Computed values

Formula	Case	Method	Remark	H–W bond length of the newly formed bond in the product [angstrom]
amorphous WO3 slab with a surface OH density of 4.1 per nm², modeling the native oxide on tungsten	reaction C4H9S* + H2 → BuSH + H* at a full inhibitor layer of butanethiol (bound by BuSH + OH* → C4H9S* + H2O; 4.1 per nm²), 1.46 nm² of surface per supercell	r2SCAN+rVV10	one patch of a glass that a learned potential made	1.73